First-principles data

With r2SCAN+SOC, we obtain for scandium(III) sulfide in Fddd a thermoelectric power of the undoped crystal at 900 K with density-of-states scattering of -254 μV K⁻¹. With r2SCAN+SOC, we obtain for La3SnO6 in Cmc2_1 (remark: The undoped crystal's own electrons and holes change the coefficient by 10 μV/K or more up to 10²⁰ per cm³ at 300 K, up to 10²⁰ at 600 K and up to 10²¹ at 900 K, and the second set's often at heavier doping and lower temperature too. Those values, of which some even have their sign reversed, hang on the gap, and on giving electrons and holes the same relaxation time. r2SCAN can close a real gap. HSE06 gives these bands no gap) a thermoelectric power of the undoped crystal at 300 K with density-of-states scattering of 0 μV K⁻¹, a thermoelectric power of the undoped crystal at 600 K with density-of-states scattering of 1 μV K⁻¹ and a thermoelectric power of the undoped crystal at 900 K with density-of-states scattering of 2 μV K⁻¹. With HSE06+SOC, we obtain for ordered GaAs0.875P0.125 in F-43m a thermoelectric power of the undoped crystal at 900 K with density-of-states scattering of -760 μV K⁻¹. Calculations on AsSe2 in C2/m with r2SCAN+SOC (remark: The undoped crystal's own electrons and holes change the coefficient by 10 μV/K or more up to 10¹⁹ per cm³ at 900 K, and the second set's often at heavier doping and lower temperature too. Those values hang on the gap, and on giving electrons and holes the same relaxation time. r2SCAN usually makes a gap too narrow. HSE06 gives these bands a gap of 1.06 eV) yield a thermoelectric power of the undoped crystal at 600 K with density-of-states scattering of 193 μV K⁻¹ and a thermoelectric power of the undoped crystal at 900 K with density-of-states scattering of 160 μV K⁻¹. Calculations on HgSnS in Cmcm with r2SCAN+SOC (remark: The undoped crystal's own electrons and holes change the coefficient by 10 μV/K or more up to 10²⁰ per cm³ at 300 K, up to 10²⁰ at 600 K and up to 10²⁰ at 900 K, and the second set's often at heavier doping and lower temperature too. Those values, of which some even have their sign reversed, hang on the overlap, and on giving electrons and holes the same relaxation time. r2SCAN can close a real gap. HSE06 gives these bands no gap) yield a thermoelectric power of the undoped crystal at 300 K with density-of-states scattering of 28 μV K⁻¹, a thermoelectric power of the undoped crystal at 600 K with density-of-states scattering of 28 μV K⁻¹ and a thermoelectric power of the undoped crystal at 900 K with density-of-states scattering of 17 μV K⁻¹. Calculations on SrLaAuTe2Se in Cmcm with r2SCAN+SOC (remark: The undoped crystal's own electrons and holes change the coefficient by 10 μV/K or more up to 10¹⁸ per cm³ at 900 K, and the second set's often at heavier doping and lower temperature too. Those values hang on the gap, and on giving electrons and holes the same relaxation time. r2SCAN usually makes a gap too narrow. HSE06 gives these bands a gap of 1.34 eV) yield a thermoelectric power of the undoped crystal at 600 K with density-of-states scattering of -83 μV K⁻¹ and a thermoelectric power of the undoped crystal at 900 K with density-of-states scattering of -99 μV K⁻¹. Calculations on scandium(III) telluride in C2/m with HSE06+SOC yield a thermoelectric power of the undoped crystal at 300 K with density-of-states scattering of 325 μV K⁻¹, a thermoelectric power of the undoped crystal at 600 K with density-of-states scattering of 188 μV K⁻¹ and a thermoelectric power of the undoped crystal at 900 K with density-of-states scattering of 140 μV K⁻¹. Calculations on Ba3LaIrO6 in R-3c with r2SCAN+SOC (remark: The holes are so heavy that they may hop rather than move in bands, which the calculation assumes) yield a thermoelectric power of the undoped crystal at 900 K with density-of-states scattering of -1005 μV K⁻¹. Calculations on Ag2HgSnTe2S2 in Fmm2 with r2SCAN+SOC (remark: The undoped crystal's own electrons and holes change the coefficient by 10 μV/K or more up to 10¹⁹ per cm³ at 300 K, up to 10²⁰ at 600 K and up to 10²⁰ at 900 K, and the second set's often at heavier doping and lower temperature too. Those values, of which some even have their sign reversed, hang on the overlap, and on giving electrons and holes the same relaxation time. r2SCAN can close a real gap. HSE06 gives these bands a gap of 0.29 eV) yield a thermoelectric power of the undoped crystal at 300 K with density-of-states scattering of -58 μV K⁻¹, a thermoelectric power of the undoped crystal at 600 K with density-of-states scattering of -32 μV K⁻¹ and a thermoelectric power of the undoped crystal at 900 K with density-of-states scattering of -29 μV K⁻¹. With HSE06+SOC, we obtain for Bi4MgO8 in P-1 a thermoelectric power of the undoped crystal at 900 K with density-of-states scattering of -796 μV K⁻¹. Calculations on Ba3In2O5Te in P4/mmm with HSE06+SOC yield a thermoelectric power of the undoped crystal at 300 K with density-of-states scattering of -694 μV K⁻¹, a thermoelectric power of the undoped crystal at 600 K with density-of-states scattering of -375 μV K⁻¹ and a thermoelectric power of the undoped crystal at 900 K with density-of-states scattering of -270 μV K⁻¹. Calculations on Ge3TeSe2 in P21/m with HSE06+SOC yield a thermoelectric power of the undoped crystal at 300 K with density-of-states scattering of -616 μV K⁻¹, a thermoelectric power of the undoped crystal at 600 K with density-of-states scattering of -287 μV K⁻¹ and a thermoelectric power of the undoped crystal at 900 K with density-of-states scattering of -158 μV K⁻¹. With r2SCAN+SOC, we obtain for Sr2MgAsP in Cmc2_1 a thermoelectric power of the undoped crystal at 900 K with density-of-states scattering of -657 μV K⁻¹. With r2SCAN+SOC, we obtain for germanium diselenide in Fdd2 (remark: The holes are so heavy that they may hop rather than move in bands, which the calculation assumes) a thermoelectric power of the undoped crystal at 900 K with density-of-states scattering of -1043 μV K⁻¹. Calculations on ordered AgIn0.5Ga0.5Te2 in I-42m with HSE06+SOC yield a thermoelectric power of the undoped crystal at 300 K with density-of-states scattering of -716 μV K⁻¹, a thermoelectric power of the undoped crystal at 600 K with density-of-states scattering of -377 μV K⁻¹ and a thermoelectric power of the undoped crystal at 900 K with density-of-states scattering of -255 μV K⁻¹. With r2SCAN+SOC, we obtain for stannite CZTSe (remark: The undoped crystal's own electrons and holes change the coefficient by 10 μV/K or more up to 10¹⁹ per cm³ at 300 K, up to 10²⁰ at 600 K and up to 10²⁰ at 900 K, and the second set's often at heavier doping and lower temperature too. Those values, of which some even have their sign reversed, hang on the gap, and on giving electrons and holes the same relaxation time. r2SCAN usually makes a gap too narrow. HSE06 gives these bands a gap of 0.57 eV) a thermoelectric power of the undoped crystal at 300 K with density-of-states scattering of -66 μV K⁻¹, a thermoelectric power of the undoped crystal at 600 K with density-of-states scattering of -33 μV K⁻¹ and a thermoelectric power of the undoped crystal at 900 K with density-of-states scattering of -24 μV K⁻¹. With HSE06+SOC, we obtain for CuS2F in C222_1 a thermoelectric power of the undoped crystal at 300 K with density-of-states scattering of 4 μV K⁻¹, a thermoelectric power of the undoped crystal at 600 K with density-of-states scattering of 7 μV K⁻¹ and a thermoelectric power of the undoped crystal at 900 K with density-of-states scattering of 7 μV K⁻¹. With HSE06+SOC, we obtain for L12 scandium trialuminide a thermoelectric power of the undoped crystal at 300 K with density-of-states scattering of -2 μV K⁻¹, a thermoelectric power of the undoped crystal at 600 K with density-of-states scattering of -1 μV K⁻¹ and a thermoelectric power of the undoped crystal at 900 K with density-of-states scattering of 0 μV K⁻¹. Calculations on BiCu2AlSe4 in I-42m with r2SCAN+SOC (remark: The undoped crystal's own electrons and holes change the coefficient by 10 μV/K or more up to 10¹⁹ per cm³ at 300 K, up to 10²⁰ at 600 K and up to 10²⁰ at 900 K, and the second set's often at heavier doping and lower temperature too. Those values hang on the gap, and on giving electrons and holes the same relaxation time. r2SCAN usually makes a gap too narrow. HSE06 gives these bands a gap of 0.38 eV) yield a thermoelectric power of the undoped crystal at 300 K with density-of-states scattering of -110 μV K⁻¹, a thermoelectric power of the undoped crystal at 600 K with density-of-states scattering of -118 μV K⁻¹ and a thermoelectric power of the undoped crystal at 900 K with density-of-states scattering of -115 μV K⁻¹. With r2SCAN+SOC, we obtain for hexagonal tungsten disilicide (remark: The undoped crystal's own electrons and holes change the coefficient by 10 μV/K or more up to 10¹⁹ per cm³ at 300 K, up to 10²⁰ at 600 K and up to 10²⁰ at 900 K, and the second set's often at heavier doping and lower temperature too. Those values, of which some even have their sign reversed, hang on the gap, and on giving electrons and holes the same relaxation time. HSE06 gives these bands a gap of 0.41 eV) a thermoelectric power of the undoped crystal at 300 K with density-of-states scattering of -65 μV K⁻¹, a thermoelectric power of the undoped crystal at 600 K with density-of-states scattering of -16 μV K⁻¹ and a thermoelectric power of the undoped crystal at 900 K with density-of-states scattering of 22 μV K⁻¹. Calculations on cubic cesium tin chloride in Pm-3m with HSE06+SOC yield a thermoelectric power of the undoped crystal at 600 K with density-of-states scattering of 562 μV K⁻¹ and a thermoelectric power of the undoped crystal at 900 K with density-of-states scattering of 416 μV K⁻¹. With HSE06+SOC, we obtain for Sr2Zn2As3 in C2/m a thermoelectric power of the undoped crystal at 600 K with density-of-states scattering of -223 μV K⁻¹ and a thermoelectric power of the undoped crystal at 900 K with density-of-states scattering of -43 μV K⁻¹. With r2SCAN+SOC, we obtain for HgCd2Se2S in Cmc2_1 (remark: The undoped crystal's own electrons and holes change the coefficient by 10 μV/K or more up to 10¹⁸ per cm³ at 600 K and up to 10¹⁹ at 900 K, and the second set's often at heavier doping and lower temperature too. Those values, of which some even have their sign reversed, hang on the gap, and on giving electrons and holes the same relaxation time. r2SCAN usually makes a gap too narrow. HSE06 gives these bands a gap of 1.11 eV) a thermoelectric power of the undoped crystal at 600 K with density-of-states scattering of -511 μV K⁻¹ and a thermoelectric power of the undoped crystal at 900 K with density-of-states scattering of -328 μV K⁻¹. With HSE06+SOC, we obtain for BaAg2SiSe4 in I222 a thermoelectric power of the undoped crystal at 600 K with density-of-states scattering of -531 μV K⁻¹ and a thermoelectric power of the undoped crystal at 900 K with density-of-states scattering of -301 μV K⁻¹. Calculations on FeSi2 in Cmce with r2SCAN+SOC (remark: The undoped crystal's own electrons and holes change the coefficient by 10 μV/K or more up to 10¹⁹ per cm³ at 900 K, and the second set's often at heavier doping and lower temperature too. Those values hang on the gap, and on giving electrons and holes the same relaxation time. HSE06 gives these bands a gap of 1.60 eV) yield a thermoelectric power of the undoped crystal at 600 K with density-of-states scattering of 736 μV K⁻¹ and a thermoelectric power of the undoped crystal at 900 K with density-of-states scattering of 486 μV K⁻¹. Calculations on Bi3SbSe6 in P2_1/m with r2SCAN+SOC (remark: The undoped crystal's own electrons and holes change the coefficient by 10 μV/K or more up to 10¹⁸ per cm³ at 600 K and up to 10¹⁹ at 900 K, and the second set's often at heavier doping and lower temperature too. Those values, of which some even have their sign reversed, hang on the gap, and on giving electrons and holes the same relaxation time. r2SCAN usually makes a gap too narrow. HSE06 gives these bands a gap of 0.86 eV) yield a thermoelectric power of the undoped crystal at 600 K with density-of-states scattering of -527 μV K⁻¹ and a thermoelectric power of the undoped crystal at 900 K with density-of-states scattering of -361 μV K⁻¹. Calculations on diamond cubic silicon with r2SCAN+SOC (remark: The undoped crystal's own electrons and holes change the coefficient by 10 μV/K or more up to 10¹⁹ per cm³ at 900 K, and the second set's often at heavier doping and lower temperature too. Those values hang on the gap, and on giving electrons and holes the same relaxation time. r2SCAN usually makes a gap too narrow. HSE06 gives these bands a gap of 1.13 eV) yield a thermoelectric power of the undoped crystal at 600 K with density-of-states scattering of -9 μV K⁻¹ and a thermoelectric power of the undoped crystal at 900 K with density-of-states scattering of 17 μV K⁻¹. With HSE06+SOC, we obtain for AuGa5Te8 in C2 a thermoelectric power of the undoped crystal at 300 K with density-of-states scattering of -561 μV K⁻¹, a thermoelectric power of the undoped crystal at 600 K with density-of-states scattering of -345 μV K⁻¹ and a thermoelectric power of the undoped crystal at 900 K with density-of-states scattering of -253 μV K⁻¹. With r2SCAN+SOC, we obtain for SmAgPb in P6_3mc (remark: The undoped crystal's own electrons and holes change the coefficient by 10 μV/K or more up to 10²⁰ per cm³ at 300 K, up to 10²⁰ at 600 K and up to 10²¹ at 900 K, and the second set's often at heavier doping and lower temperature too. Those values, of which some even have their sign reversed, hang on the overlap, and on giving electrons and holes the same relaxation time. r2SCAN can close a real gap. In the DFT code and without spin-orbit coupling, HSE06 gives these bands no gap) a thermoelectric power of the undoped crystal at 300 K with density-of-states scattering of 19 μV K⁻¹, a thermoelectric power of the undoped crystal at 600 K with density-of-states scattering of 40 μV K⁻¹ and a thermoelectric power of the undoped crystal at 900 K with density-of-states scattering of 36 μV K⁻¹. With r2SCAN+SOC, we obtain for HgCd7Te8 in F-43m (remark: The undoped crystal's own electrons and holes change the coefficient by 10 μV/K or more up to 10¹⁸ per cm³ at 900 K, and the second set's often at heavier doping and lower temperature too. Those values hang on the gap, and on giving electrons and holes the same relaxation time. r2SCAN usually makes a gap too narrow. HSE06 gives these bands a gap of 1.00 eV) a thermoelectric power of the undoped crystal at 600 K with density-of-states scattering of -523 μV K⁻¹ and a thermoelectric power of the undoped crystal at 900 K with density-of-states scattering of -344 μV K⁻¹. With HSE06+SOC, we obtain for Lu2MgGe2 in P4/mbm a thermoelectric power of the undoped crystal at 300 K with density-of-states scattering of 9 μV K⁻¹, a thermoelectric power of the undoped crystal at 600 K with density-of-states scattering of 11 μV K⁻¹ and a thermoelectric power of the undoped crystal at 900 K with density-of-states scattering of 10 μV K⁻¹. With r2SCAN+SOC, we obtain for SrSnSe2 in Cm (remark: The undoped crystal's own electrons and holes change the coefficient by 10 μV/K or more up to 10¹⁸ per cm³ at 600 K and up to 10¹⁹ at 900 K, and the second set's often at heavier doping and lower temperature too. Those values hang on the gap, and on giving electrons and holes the same relaxation time. r2SCAN usually makes a gap too narrow. HSE06 gives these bands a gap of 0.62 eV) a thermoelectric power of the undoped crystal at 300 K with density-of-states scattering of 279 μV K⁻¹, a thermoelectric power of the undoped crystal at 600 K with density-of-states scattering of 150 μV K⁻¹ and a thermoelectric power of the undoped crystal at 900 K with density-of-states scattering of 84 μV K⁻¹.